DFT results

## monoclinic V₆CrLiO₈ [C2/m]
r²SCAN+U results
density: 5.22 g/cm³
energy above competing phases: 36 meV/atom

## tetragonal Mn₂Mg₄SiO₈ [I4/mmm]
r²SCAN+U results
density: 3.94 g/cm³
energy above competing phases: 83 meV/atom

## tetragonal PbF₄ [P4/mbm], spin-unpolarized
r²SCAN results
density: 3.88 g/cm³
cohesive energy: 3.26 eV/atom
experimental value: PbF4 (I4/mmm): cohesive energy 3.02 eV per atom (heats of formation); PbF4 (tetragonal, I4/mmm): density 6.7 g/cm³ (298 K)

## tetragonal LiRb₂CsCl₄ [P4/mmm]
r²SCAN+rVV10 results
density: 3.25 g/cm³
energy above competing phases: 57 meV/atom
cohesive energy: 3.37 eV/atom

## Hg2GeO4 [Fddd]
GGA-PBE results
density: 7.79 g/cm³
energy above competing phases: 1 meV/atom
cohesive energy: 3.24 eV/atom

## LiZnSbO4 [Imma]
r²SCAN results
density: 5.58 g/cm³
energy above competing phases: 33 meV/atom
cohesive energy: 4.18 eV/atom

## HgGaI3Br [P-1]
optB86b-vdW results
density: 5.53 g/cm³
energy above competing phases: -4 meV/atom

## trigonal Tl₂Se [P31m]
r²SCAN+rVV10 results
density: 8.76 g/cm³
energy above competing phases: -56 meV/atom
cohesive energy: 2.89 eV/atom
experimental value: Tl2Se (phase not stated): density 9.05 g/cm³ (298 K), cohesive energy 2.37 eV per atom (heats of formation)

## cubic OsZrTe [F-43m]
r²SCAN results
density: 10.73 g/cm³
energy above competing phases: 196 meV/atom
cohesive energy: 5.91 eV/atom

## Eu2RuH6 [Fm-3m]
r²SCAN results
density: 6.55 g/cm³
energy above competing phases: -222 meV/atom
cohesive energy: 3.42 eV/atom

## Na4VO4Cl [I-4]
GGA-PBE results
density: 2.34 g/cm³
energy above competing phases: 49 meV/atom
cohesive energy: 4.42 eV/atom

## hexagonal NiHf₂SiP [P6₃/mmc]
r²SCAN results
density: 9.80 g/cm³
cohesive energy: 6.16 eV/atom
states at Fermi level: 0.432 per eV per atom

## rhombohedral CuF₃ [R-3c]
GGA-PBE results
density: 4.09 g/cm³
energy above competing phases: -86 meV/atom
cohesive energy: 3.10 eV/atom

## tetragonal SnCdTl₂Te₄ [I-42m]
r²SCAN+rVV10 results
density: 7.31 g/cm³
cohesive energy: 2.82 eV/atom

## tetragonal TaI₄Br [I4]
r²SCAN+D4 results
density: 5.09 g/cm³
energy above competing phases: 49 meV/atom

## tetragonal IrThSi [I4₁md]
r²SCAN results
density: 11.93 g/cm³
energy above competing phases: 11 meV/atom
cohesive energy: 7.00 eV/atom
states at Fermi level: 0.76 per eV per atom

## Ba3MnTc2O9 [R3m]
r²SCAN+U results
density: 6.51 g/cm³

## hexagonal LuRbSe₂ [P6₃/mmc]
r²SCAN+rVV10 results
density: 5.98 g/cm³
energy above competing phases: -188 meV/atom
cohesive energy: 4.66 eV/atom

## orthorhombic NiAlO₃H [Cmc2₁]
r²SCAN+U results
density: 4.43 g/cm³
energy above competing phases: 101 meV/atom

## CoTcCl6 [R-3]
r²SCAN+U results
density: 3.54 g/cm³

## YPS [P4/nmm]
r²SCAN results
density: 4.33 g/cm³
energy above competing phases: 62 meV/atom
cohesive energy: 5.23 eV/atom
states at Fermi level: 0.08 per eV per atom

## RbAl2F7 [P4/mmm]
r²SCAN results
density: 3.42 g/cm³
energy above competing phases: 52 meV/atom
cohesive energy: 5.10 eV/atom

## orthorhombic MnMg₂Ge₂ [Cmcm]
r²SCAN results
density: 4.48 g/cm³
energy above competing phases: 67 meV/atom
cohesive energy: 3.10 eV/atom
states at Fermi level: 0.25 per eV per atom

## monoclinic HgAgSbTe₃ [Cc]
GGA-PBE results
density: 6.18 g/cm³
energy above competing phases: 55 meV/atom
cohesive energy: 2.17 eV/atom